Computed values

Sr2HfZrN4 [C2/m] by DFT-PBEsol -> shortest distance from Hf to its first shell of neighbours 2.242 Å, longest distance from Hf to its first shell of neighbours 2.245 Å
Hf2 Na1 O6 Sc1 [Pmm2, orthorhombic], under an applied pressure of 1.5 GPa by DFT-PBEsol (remark: doubtful) -> shortest distance from Hf to its first shell of neighbours 1.967 Å
ordered Hf0.25Ti0.75Si [Pm, monoclinic] by DFT-PBEsol -> shortest distance from Hf to its first shell of neighbours 2.602 Å, longest distance from Hf to its first shell of neighbours 2.829 Å
ordered Hf0.75Zr0.25O2 [P-42m, tetragonal], (001) biaxial strain, ε = +2% by DFT-PBEsol (remark: doubtful) -> shortest distance from Hf to its first shell of neighbours 2.061 Å
HfZr2Nb2N5 [Cm] by DFT-PBEsol -> shortest distance from Hf to its first shell of neighbours 2.157 Å, longest distance from Hf to its first shell of neighbours 2.290 Å
ordered Hf0.5Ti0.5Si [P2_1/m, monoclinic] by DFT (LDA) -> shortest distance from Hf to its first shell of neighbours 2.613 Å, longest distance from Hf to its first shell of neighbours 2.796 Å
ordered Hf0.5Zr0.5O2 [Pc, monoclinic] by DFT-PBEsol -> shortest distance from Hf to its first shell of neighbours 2.039 Å, longest distance from Hf to its first shell of neighbours 2.223 Å
Hf1 Mo2 N3 [C2/m, monoclinic] by DFT-r2SCAN -> shortest distance from Hf to its first shell of neighbours 2.186 Å, longest distance from Hf to its first shell of neighbours 2.277 Å